Computed values

## twin boundary on the (21-33) plane of hcp Re
PBEsol + SOC + Landauer transport results
remark: the same calculation in r2SCAN missed its lab check
specific resistance: 1.26 fΩ m²
mean electron reflection probability: 55.0 %
Landauer conductance per area: 0.4384 ×10¹⁵ S/m²

## gas-phase reaction ZrI(NMe2)3 → ZrI(NMe2)2 + NMe2
r2SCAN-D4//PBE0-D3(BJ) results
remark: not checked against measurements
bond dissociation enthalpy at 298 K: 359.7 kJ/mol

## gaseous Ni(PH3)⁺, doublet, cation of: (phosphine)nickel
ωB97X-D3(BJ) results
zero-point energy: 0.749 eV
lowest harmonic wavenumber: 308 cm-1
highest harmonic wavenumber: 2551 cm-1

## a-In–Ga–Zn–O with cation ratio In:Ga:Zn = 5:1:6, O atom (bonded to 1 In, 1 Ga and 2 Zn; 2.67 Å from the defect) at an O vacancy holding one H (charge +1; as H on metal; the missing O was bonded to 1 In, 1 Ga and 1 Zn; nearest metals Zn at 1.8 Å, Ga at 2.0 Å, In at 2.7 Å, Zn at 3.3 Å and Zn at 3.4 Å)
r2SCAN meta-GGA results
remark: such values missed their lab check; a learned potential made the glass
quadrupole coupling C_Q of ¹⁷O: 3.60 MHz
field-gradient asymmetry η: 0.52

## amorphous In-Ga oxide (In:Ga = 3:1), Ga atom (bonded to 5 O; 3.58 Å from the defect) at interstitial H (charge +1; as a hydroxyl; nearest metals In at 2.4 Å, Ga at 2.6 Å, In at 2.7 Å, In at 2.9 Å and Ga at 3.2 Å)
r2SCAN meta-GGA results
remark: such values missed their lab check; a learned potential made the glass
quadrupole coupling C_Q of ⁷¹Ga: 11.7 MHz
field-gradient asymmetry η: 0.45

## wurtzite-phase GaN (0001) layer between two grounded Si-terminated NiSi2 (111) contacts, abrupt single-domain model, 8 cation planes across the film, NiSi2 (Fm-3m fluorite) lattice-matched to the film by strain
PBEsol with a finer k-mesh on r2SCAN+rVV10 geometries results
remark: the same calculation in HSE06 missed its lab check; carriers spilled into the film in r2SCAN+rVV10, so barriers and fields reflect a pinned band edge, not the interface; in GaN, electron barriers came out too high and hole barriers too low
electron barrier (interface that the polarization points away from): -0.34 eV
electron barrier (interface that the polarization points toward): 0.63 eV
hole barrier (interface that the polarization points away from): 2.23 eV
hole barrier (interface that the polarization points toward): 1.26 eV

## OH⁻ attack on a SiH(GeH3)(OH)-GeH3 cluster representing SiGe with Si–Ge bond rupture in aqueous medium, 3 additional explicit water molecules, 1 M etchant, associative mechanism
r2SCAN-D4/SMD//B3LYP-D4 results
remark: this method missed its lab check
Gibbs energy of the product complex relative to the separated reactants (25 °C): -88.5 kJ/mol

## H-atom loss on electron ionization of gaseous PbH4 (products: PbH3⁺ + H + 2 e⁻)
CCSD(T)//ωB97X-D3(BJ) results
remark: not checked against measurements
thermochemical threshold energy at 0 K: 10.30 eV

## bimolecular gas-phase exchange PtCl2(CO)2 + Zn(C2H5)2 → Pt(C2H5)Cl(CO)2 + Zn(C2H5)Cl
PBE0-D3(BJ)//ωB97X-D3(BJ) results
remark: not checked against measurements
activation enthalpy at 298 K (from separated reactants, singlet path): 17.5 kJ/mol

## BaPd2As2 (space group I4/mmm), at the r2SCAN equilibrium geometry
r2SCAN + SOC results
mean Fermi velocity: 6.24 ×10⁵ m/s

## clean Co(0001) surface versus an a-SiO2 surface with 4.1 OH groups per nm², initial uptake of MoCl5 after the inhibitor acetylacetone (enol) (100 Pa; a layer with a one-molecule gap in each cell wherever it stays), at 10 Pa precursor
transition-state theory on optB88-vdW//r2SCAN+rVV10 (no better than guessing on published processes) results
remark: r2SCAN+rVV10 missed its lab check on sticking probabilities; first steps on ideal surfaces, not a film's selectivity; one patch of a glass that a learned potential made; the slab has a lower form; this approach missed its lab check on selectivity; uptake on Co(0001) may be too high; uptake on SiO2 may be too low
log10 of the uptake rate on Co(0001) over that on SiO2 (250 °C): 0.0
log10 of the uptake rate on Co(0001) over that on SiO2 (400 °C): 0.4
log10 of the uptake rate on Co(0001) over that on SiO2 (550 °C): 1.0

## amorphous In-Ga-O with In:Ga = 1:1, O atom (bonded to 2 In and 1 Ga; 3.68 Å from the defect) at an O vacancy holding one H (charge +1; as H on metal; the missing O was bonded to 2 In and 2 Ga; nearest metals In at 2.2 Å, Ga at 2.4 Å, Ga at 2.4 Å, In at 2.8 Å and Ga at 3.4 Å)
HSE06 on r2SCAN geometries results
remark: such values missed their lab check; a learned potential made the glass
quadrupole coupling C_Q of ¹⁷O: 4.83 MHz

## the aqueous cleavage of the Si-Si bond of Si(SiH3)2F-SiH3 (a cluster model of silicon) by F⁻, 3 further explicit waters, etchant at 1 mol/L, associative path
PBE0-D3(BJ)/SMD//B3LYP-D4 results
remark: this method missed its lab check
Gibbs energy barrier at 25 °C (largest rise from the reactants or any minimum reached first): 83.8 kJ/mol
log10 of the Eyring rate per bond in s⁻¹ (25 °C, 1 mol/L of etchant): -1.9

## CCHCHC* + O* → CCHCC* + OH* step on the (110) surface of W
RPBE//rev-vdW-DF2 results
activation barrier from the separately adsorbed reactants: 2.44 eV

## a-In–Ga–Zn–O with cation ratio In:Ga:Zn = 3:1:1, O atom (neighbours Ga at 1.85 Å (which has 4 O), Ga at 2.02 Å (5 O), In at 2.04 Å (4 O); 2.77 Å from the defect) at interstitial H (charge -1; as H on metal; nearest metals In at 1.8 Å, In at 2.2 Å, Ga at 2.6 Å, In at 2.8 Å and In at 3.4 Å)
HSE06 on r2SCAN geometries results
remark: such values missed their lab check; a learned potential made the glass; usually not the lowest form at this charge; includes a lasting rearrangement of the glass
quadrupole coupling C_Q of ¹⁷O: 5.28 MHz
field-gradient asymmetry η: 0.36

## CsCl-type LuMg, at the r2SCAN equilibrium geometry
HSE06 + Boltzmann transport with a constant mean free path results
remark: the same calculation in r2SCAN missed its lab check; the mean Hall coefficient's sign depends on the scattering that is assumed
ordinary weak-field Hall coefficient at 295 K (negative if electron-like): -0.117 ×10⁻¹⁰ m³/C